Calculated properties

rev-vdW-DF2 predicts that the TS for inward diffusion of H at Si-terminated ZrSi₂(021) (axes c < a < b, 1.6 H atoms/nm², between its most stable site up to 2.58 Å deep and that 2.58 to 5.16 Å deep) has a maximum host-atom displacement of 0.20 Å and a strain energy in the host matrix of 0.18 eV.

rev-vdW-DF2 predicts that atomic P on the Si-terminated C49-TiSi2(021) surface (axes a < c < b, 1.2 P atoms/nm², most stable site) (remark: the real surface would probably be partly covered by its own adatoms) has a maximum host-atom displacement of 0.17 Å and a strain energy in the host matrix of 0.15 eV.

rev-vdW-DF2 gives interstitial boron just below the ruthenium (10-10) surface (1.4 B atoms/nm², most stable site up to 2.15 Å deep) (remark: a host atom moved far off its site) a maximum host-atom displacement of 1.22 Å and a strain energy in the host matrix of 2.26 eV.

rev-vdW-DF2 gives atomic fluorine incorporated interstitially just below the Si-terminated (10-12) facet of TaSi₂ (the most weakly bound atom of an adsorbed layer of 9.8 F atoms/nm² (10 per cell), with the others left on the surface, most stable site 2.15 to 4.3 Å deep) (remark: the layer reconstructs the surface, and other reconstructions may be lower; metastable, as a structure with a displaced host atom lies lower) a max. host atom displacement (combined effect of all F in the cell) of 1.25 Å and an E_strain of the host lattice (whole cell, due to all F atoms) of 5.13 eV.

rev-vdW-DF2 predicts that interstitial H in the subsurface region of the N-terminated ε-TaN (10-11) surface (1.2 H atoms/nm², most stable site 2.15 to 4.3 Å deep) has a maximum host-atom displacement of 0.04 Å and a strain energy in the host matrix of 0.07 eV.

rev-vdW-DF2 gives N adatoms on the stepped Rh(211) surface (the most weakly bound atom of an adsorbed layer of 9.9 N atoms/nm² (7 per cell), with the others left on the surface, most stable site) (remark: metastable, as a structure with two adatoms bonded lies lower) a max. host atom displacement (combined effect of all N in the cell) of 1.08 Å and an E_strain of the host lattice (whole cell, due to all N atoms) of 4.15 eV.

rev-vdW-DF2 gives subsurface interstitial N under the Si-terminated tetragonal WSi2(112) surface (the most weakly bound atom of an adsorbed layer of 9.7 N atoms/nm² (8 per cell), with the others left on the surface, most stable site 2.15 to 4.3 Å deep) (remark: the layer reconstructs the surface, and other reconstructions may be lower) a max. host atom displacement (combined effect of all N in the cell) of 1.74 Å and an E_strain of the host lattice (whole cell, due to all N atoms) of 7.14 eV.